DFT results

W2IrCo (P4/mmm); DFT (PBEsol); bulk modulus: 332 GPa
ScAg2GaS4 (I-4); MACE-MPA-0 (machine-learned potential); bulk modulus: 53 GPa
LaCu2Al3 (P6/mmm); HSE12s; bulk modulus: 89 GPa
ordered Hf0.25Ti0.25Zr0.5S1.5Se0.5 (Cm); MACE-MPA-0+D3(BJ) (machine-learned potential); bulk modulus: 40 GPa
Ti2PtAl3 (R-3m); DFT (PBEsol); bulk modulus: 148 GPa
NaLi3HfS4 (P-43m); vdW-DF3-opt1; bulk modulus: 24 GPa
Ca3MgN (Pm-3m); DFT (PBEsol); bulk modulus: 45 GPa
Ba2ZnIn (P4/mmm); PET-OMat-S (machine-learned potential); bulk modulus: 23 GPa
Ba2HfSe4 (I4/mmm); PBEsol+D3(BJ); bulk modulus: 58 GPa
Hf3Ag2AuZn6 (Immm); HSE06 hybrid DFT; bulk modulus: 113 GPa
TaW2N3 (P63mc); DFT (PBEsol); bulk modulus: 292 GPa
MgIrSb (F-43m); HSE06 hybrid DFT; bulk modulus: 124 GPa
CdIn2SeTe3 (P1); DFT (PBEsol); bulk modulus: 26 GPa
NbMoGe2 (P3m1); PET-OMat-S (machine-learned potential); bulk modulus: 168 GPa
AgCd2InS4 (I-42m); DFT (PBEsol); bulk modulus: 62 GPa
BaPbSn2F8 (Imm2); SevenNet-0 (machine-learned potential); bulk modulus: 37 GPa
ordered CuIn0.5Al0.5O2 (C2/m); PET-OMAD-S (machine-learned potential); bulk modulus: 152 GPa
Cu2HfSe3 (P21/m); PET-OMat-S (machine-learned potential); bulk modulus: 42 GPa
GaAlB2As4 (Amm2); SevenNet-l3i5 (machine-learned potential); bulk modulus: 58 GPa
ordered NiSn0.5Ge1.5 (Pn-3m); HSE06 hybrid DFT; bulk modulus: 115 GPa
Cu3NbSeTe3 (R3m); PET-OMAD-S (machine-learned potential); bulk modulus: 35 GPa
Sr2CuO2I (R-3m); DFT-LDA; bulk modulus: 57 GPa
Cs2PdO2 (Cmc21); DFT (PBEsol); bulk modulus: 55 GPa
Ti3MoN4 (P-6m2); PET-OMAD-S (machine-learned potential); bulk modulus: 277 GPa
MgAg5 (F-43m); HISS; bulk modulus: 72 GPa
HfMoTi2N4 (Pmmm); DFT (PBEsol); bulk modulus: 300 GPa
Hf2PtS4Se2 (P3m1); HSE06+D3(BJ); bulk modulus: 50 GPa
ZnCdHg2Te4 (P-42m); vdW-DF3-opt2; bulk modulus: 40 GPa
CdIr2Sn2 (P-3m1); HSE06 hybrid DFT; bulk modulus: 151 GPa
Ti3BC3 (P4/mmm); HISS; bulk modulus: 254 GPa
Mo2PtNi (Pmmm); PET-OMAD-S (machine-learned potential); bulk modulus: 264 GPa
MgNb2Rh3 (P4/mmm); DFT (PBEsol); bulk modulus: 179 GPa